Computed values

* amorphous In-Ga-Zn oxide (In:Ga:Zn = 3:2:1), O atom (bonded to 3 In; 3.49 Å from the defect) at interstitial H (charge -1; as a hydroxyl; nearest metals Ga at 2.4 Å, Ga at 2.5 Å, In at 2.6 Å, In at 2.9 Å and Ga at 3.3 Å): HSE06 on r²SCAN geometries (remark: such values missed their lab check; a learned potential made the glass; metals trap two of the electrons, and in HSE06 such forms are almost never as stable as charge +1) C_Q(¹⁷O) 6.27 MHz
* A-type La2O3, Fe at the La position, spin-polarized, total moment 5 μB at charge state +4 and 4 μB at charge state +3: DD-r²SCAN (remark: the same atoms are lower as another defect; may be a broken-symmetry spin state; the host itself traps this carrier about as well) E(4+/3+) - E_VBM 0.47 eV, E_CBM - E(4+/3+) 5.56 eV